Computed values

Within MACE-MPA-0 (machine-learned potential), TiBrCl$_3$ (space group P1) (remark: doubtful: it includes the strain energy of another functional's geometry) is found to have a TiCl$_4$–TiBr$_4$ mixing energy (C2/c endmembers as reference) of -2.075 meV atom⁻¹.